Calculated properties

| Crystal | Space group | System | Theory | Result |
|---|---|---|---|---|
| bcc Ta | - | (001) face, 4.9 Å film | DFT-r2SCAN | mean nearest-neighbour distance 2.738 angstrom; distance between the top and bottom atomic planes of the slab 2.854 angstrom; shortest interatomic distance 2.738 angstrom |
| NaAgCdSe2 | P3m1 | (11-20) face, 8.7 Å film | DFT-PBEsol | mean nearest-neighbour distance 2.631 angstrom; distance between the top and bottom atomic planes of the slab 7.736 angstrom; shortest interatomic distance 2.492 angstrom |
| Na3As-type Na3P | - | (10-10) face, 17.1 Å film | DFT-r2SCAN | mean nearest-neighbour distance 2.777 angstrom; distance between the top and bottom atomic planes of the slab 16.05 angstrom; shortest interatomic distance 2.596 angstrom |
| Ti2RuNiGe2 | Pmn21 | (100) face, 11.4 Å film | DFT-r2SCAN | mean nearest-neighbour distance 2.422 angstrom; distance between the top and bottom atomic planes of the slab 10.39 angstrom; shortest interatomic distance 2.262 angstrom |
| PdTl2Br2Cl4 | I4/mmm | (100) face, 6.9 Å film | DFT-r2SCAN | mean nearest-neighbour distance 2.568 angstrom; distance between the top and bottom atomic planes of the slab 6.692 angstrom; shortest interatomic distance 2.315 angstrom |
| Pd2SnP | Pnma | (001) surface, 13.6 Å film | DFT-r2SCAN | mean nearest-neighbour distance 2.449 angstrom; distance between the top and bottom atomic planes of the slab 13.11 angstrom; shortest interatomic distance 2.280 angstrom |
| Cd5HgTe6 | C2 | (100) face, 13.8 Å film | DFT-HSE06 | mean nearest-neighbour distance 2.799 angstrom; distance between the top and bottom atomic planes of the slab 12.07 angstrom; shortest interatomic distance 2.778 angstrom |
| NbPt2 | I4/mmm | (110) face, 4.8 Å film | DFT-r2SCAN | mean nearest-neighbour distance 2.615 angstrom; distance between the top and bottom atomic planes of the slab 2.265 angstrom; shortest interatomic distance 2.615 angstrom |
| Hf4GeSi | P4/mcc | (101) face, 8.1 Å film | DFT-r2SCAN | mean nearest-neighbour distance 2.733 angstrom; distance between the top and bottom atomic planes of the slab 6.620 angstrom; shortest interatomic distance 2.576 angstrom |
| Ti2Ru | Cmcm | (010) surface, 6.6 Å film | DFT-r2SCAN | mean nearest-neighbour distance 2.537 angstrom; distance between the top and bottom atomic planes of the slab 4.586 angstrom; shortest interatomic distance 2.449 angstrom |
| Cd3S2Se | Fdd2 | (010) face, 6.3 Å film | DFT-HSE06 | mean nearest-neighbour distance 2.507 angstrom; distance between the top and bottom atomic planes of the slab 4.683 angstrom; shortest interatomic distance 2.465 angstrom |
| Ti2TaNbN4 | I4/mmm | (100) face, 6.5 Å film | DFT-r2SCAN | mean nearest-neighbour distance 2.075 angstrom; distance between the top and bottom atomic planes of the slab 4.623 angstrom; shortest interatomic distance 1.985 angstrom |
| W6Mo | C2/m | (100) face, 9.0 Å film | DFT-r2SCAN | mean nearest-neighbour distance 2.603 angstrom; distance between the top and bottom atomic planes of the slab 7.410 angstrom; shortest interatomic distance 2.526 angstrom |
| La4N2O | R-3m | (11-20) face, 7.2 Å film | DFT-r2SCAN | mean nearest-neighbour distance 2.369 angstrom; distance between the top and bottom atomic planes of the slab 5.728 angstrom; shortest interatomic distance 2.267 angstrom |
| TlInSe | - | (100) slab, about 11 Å thick (on the ordered crystal's own axes), with Cs for the outermost Tl | DFT-PBEsol | mean nearest-neighbour distance 2.945 angstrom; out-of-plane distance between the outermost atoms 9.664 angstrom; substituent–host nearest-neighbor distance in the film 3.371 angstrom |
| HfWSi | Pnma | (100) face, 13.8 Å film | DFT-r2SCAN | mean nearest-neighbour distance 2.562 angstrom; distance between the top and bottom atomic planes of the slab 12.78 angstrom; shortest interatomic distance 2.400 angstrom |
| Cu2InFeSe4 | I-42m | (100) face, 14.1 Å film | DFT-r2SCAN | mean nearest-neighbour distance 2.406 angstrom; distance between the top and bottom atomic planes of the slab 13.93 angstrom; shortest interatomic distance 2.290 angstrom |
| HfZrB4 | P6/mmm | (11-20) face, 9.4 Å film | DFT-r2SCAN | mean nearest-neighbour distance 2.011 angstrom; distance between the top and bottom atomic planes of the slab 8.061 angstrom; shortest interatomic distance 1.717 angstrom |
| Pd2InSb | P21/c | (001) face, 9.2 Å film | DFT-PBEsol | mean nearest-neighbour distance 2.640 angstrom; distance between the top and bottom atomic planes of the slab 8.361 angstrom; shortest interatomic distance 2.561 angstrom |
| SrCuIn3 | I4mm | (100) face, 9.0 Å film | DFT-r2SCAN | mean nearest-neighbour distance 2.782 angstrom; distance between the top and bottom atomic planes of the slab 7.234 angstrom; shortest interatomic distance 2.609 angstrom |
| SrPdP | P-6m2 | (11-20) surface, 6.1 Å film | DFT-r2SCAN | mean nearest-neighbour distance 2.590 angstrom; distance between the top and bottom atomic planes of the slab 4.180 angstrom; shortest interatomic distance 2.301 angstrom |
| Ag3Zn3Al2 | C2/m | (010) face, 9.1 Å film | DFT-r2SCAN | mean nearest-neighbour distance 2.660 angstrom; distance between the top and bottom atomic planes of the slab 7.059 angstrom; shortest interatomic distance 2.595 angstrom |
| Y2CuGa | Fm-3m | (110) surface, 9.9 Å film | DFT-r2SCAN | mean nearest-neighbour distance 2.927 angstrom; distance between the top and bottom atomic planes of the slab 7.546 angstrom; shortest interatomic distance 2.839 angstrom |
| Pd5In2Ge | Pbam | (100) face, 5.6 Å film | DFT-r2SCAN | mean nearest-neighbour distance 2.568 angstrom; distance between the top and bottom atomic planes of the slab 4.331 angstrom; shortest interatomic distance 2.455 angstrom |